Calculated properties

a-InGaZnO₄, In atom (bonded to 4 O; to 5 O without the defect; 3.62 Å from the defect) at an O vacancy holding one H (charge -1; as H on metal; the missing O was bonded to 2 In and 1 Zn; nearest metals In at 1.9 Å, Zn at 2.2 Å, In at 2.2 Å, Ga at 3.3 Å and Ga at 3.6 Å)
functional: r2SCAN meta-GGA
remark: such values missed their lab check, which had only other elements; a learned potential made the glass; it may ionize in a larger cell; metals trap two of the electrons, and in HSE06 such forms are almost never as stable as charge +1; includes a lasting rearrangement of the glass; the sign means little, as η is near 1
nuclear quadrupole interaction constant C_Q(¹¹⁵In): -189 MHz
quadrupolar asymmetry parameter η_Q: 0.94